Within r²SCAN, SrCuF₅ [C2/c, no. 15] is found to have a volume of 15 Å³ per atom.